formula  space group  case  method  remark  result
GaY₂N₃  P3m1  neutral yttrium-on-gallium antisite (YGa) (site 2 of 2), 36-atom supercell, referenced to the pure elements  DFT-LDA  doubtful: it includes the strain energy of another functional's geometry  defect formation energy -4.07 eV
In₃P₂As  Cm  -  GFN1-xTB (tight binding)  -  shear modulus (Hill average) 21.70 GPa; Young's modulus (Hill average) 58.36 GPa; Poisson's ratio (Hill average) 0.344; Vickers hardness (empirical estimate) 3.277 GPa
Ge₃Si  P-6m2  indium-for-germanium substitution (InGe) (site 1 of 3), substitution level 1/24  DFT-LDA  -  substitution energy 0.93 eV
HfZr₃C₄  Cmmm  -  PET-MAD-S 1.6 (machine-learned potential)  -  energy of formation -1.07 eV/atom
L12 Fe3Pt  Pm-3m  (111) surface, 6.4 Å film  MACE-MPA-0 (machine-learned potential)  -  surface energy 1.78 J/m2
GeSn₃O₈  P-4m2  -  MACE-MPA-0 (machine-learned potential)  -  energy of formation -1.43 eV/atom
In4GaAs5  R3m  -  GGA-PBEsol  -  energy of formation -0.20 eV/atom
SnSiO₄  Cmmm  (010) slab, 6.4-Å-thick slab  GGA-PBE  -  electron affinity 5.85 eV
CdSnTe₃  R3m  -  r²SCAN  doubtful: it includes the strain energy of another functional's geometry  energy of formation -0.21 eV/atom
HZO  I4₁/a  neutral zirconium vacancy defect (VZr), 24-atom supercell, referenced to the pure elements  GGA-PBE  -  defect formation energy 13.47 eV
SiAl₂  I4/mmm  -  LAK  -  density of states within about 0.4 eV of the Fermi level 0.337 states/eV per atom
In₅GaSb₅As  Cm  -  AM05  -  theoretical band gap 0.00 eV
NbW₂S₆  Cm  two-dimensional crystal, 1 ML  rev-vdW-DF2  doubtful: it includes the strain energy of another functional's geometry  energy of formation -0.98 eV/atom
SrRuO3  Imma  F substituting for O (5-fold site), 1 in 18  r²SCAN  -  substitution energy -0.74 eV
germanium  P-3m1  substitutional aluminum dopant (AlGe), substitution level 1/36  PET-OMAD-S (machine-learned potential)  -  substitution energy 0.17 eV
platinum  -  neutral hydrogen in an interstitial position (Hᵢ), calculated in a cell of 27 atoms  revPBE  -  density of states within about 0.4 eV of the Fermi level 1.388 states/eV per atom
cerium nickel borocarbide  I4/mmm  -  r²SCAN  doubtful: it includes the strain energy of another functional's geometry  energy of formation -0.53 eV/atom
Ta₂NbC₃  P-3m1  (10-10) slab, 10.9-Å-thick slab  GGA-PBEsol  -  surface energy 3.66 J/m2
WMoS₃Se  Pm  two-dimensional crystal, 1 ML  PBE+D3(BJ)  -  cleavage energy 0.54 J/m2
LiSbTi₂O₆  R3  -  GGA-PBE  doubtful  hole mass (harmonic mean over directions) 2.471 m_e
NiCuAl  Cm  (010) slab, 5.5-Å-thick slab  EAM (force field)  -  surface energy 1.56 J/m2
Ta₂W₂O₁₁  R-3m  -  PBE+D3(BJ)  -  shear modulus (Hill average) 25.89 GPa; Young's modulus (Hill average) 66.63 GPa; elastic constant C11 151.1 GPa; elastic constant C12 70.12 GPa; elastic constant C13 27.77 GPa; elastic constant C33 39.67 GPa
ZrGa2-type TiAl₂  -  (010) slab, 18.1-Å-thick slab  GGA-PBEsol  -  surface energy 1.74 J/m2
RbNaClI  P4mm  (110) surface, 9.7 Å film  GGA-PBEsol  -  electron affinity 1.91 eV
GaAlNAs  Pmc21  O substituting for N, 25% O  PW91  -  density of states within about 0.4 eV of the Fermi level 0.134 states/eV per atom
SnSi₃O₈  C2  -  HSE06@PBE  -  theoretical widest gap near the Fermi level 5.425 eV; theoretical gap between filled and empty levels 5.425 eV
B1 indium nitride  -  (001) slab, 4.7-Å-thick slab  DFT-LDA  doubtful: it includes the strain energy of another functional's geometry  surface energy 1.08 J/m2
AgCu₇O₄  R-3m  neutral copper vacancy defect (VCu) (site 2 of 3), 24-atom supercell, referenced to the pure elements  r²SCAN  -  defect formation energy 0.78 eV
MoReS₃Te  P3m1  neutral tellurium vacancy defect (VTe), calculated in a cell of 24 atoms  PBE+D3(BJ)  -  density of states within about 0.4 eV of the Fermi level 0.285 states/eV per atom
HfTiSi₄  Amm2  -  GGA-PBE  -  volume 15.4 Å³/atom
Pt₂Pd₃  Immm  (110) slab, 9.1-Å-thick slab  GGA-PBE  -  mean distance to the nearest neighbour 2.752 Å; distance between the film's outermost nuclei 6.945 Å; shortest distance between two atoms 2.720 Å
HfPtS₂Se₂  Pm  antimony-for-selenium substitution (SbSe) (next to 2 Hf and 1 Pt), substitution level 1/8  GGA-PBE  doubtful: it includes the strain energy of another functional's geometry  substitution energy 1.39 eV